Within r2SCAN, the 9 non-hydroxyl O atoms (those within 4 Å of the defect) at interstitial H (charge -1; as a hydroxyl; nearest metals Zn at 2.4 Å, Zn at 2.5 Å, Zn at 2.8 Å, Zn at 2.8 Å and Zn at 2.8 Å) in amorphous In-Zn-O with In:Zn = 1:1 (remark: not checked against measurements; a learned potential made the glass; it may ionize in a larger cell; metals trap two of the electrons, and in HSE06 such forms are almost never as stable as charge +1; without the cell's charged background, about 0.2 eV higher per unit of positive charge) is found to have an average initial-state O 1s core-level binding energy shift relative to the same atoms in the defect-free structure of -0.06 eV. Within r2SCAN, the 14 non-hydroxyl O atoms (those within 4 Å of the defect) at interstitial H (charge -1; as a hydroxyl; nearest metals Ga at 2.3 Å, Ga at 2.6 Å, Ga at 2.7 Å, Zn at 3.0 Å and Ga at 3.2 Å) in amorphous Ga-Zn oxide (Ga:Zn = 5:1) (remark: not checked against measurements; a learned potential made the glass; metals trap two of the electrons; includes a lasting rearrangement of the glass; without the cell's charged background, about 0.2 eV higher per unit of positive charge) is found to have an average initial-state O 1s core-level binding energy shift relative to the same atoms in the defect-free structure of -0.10 eV.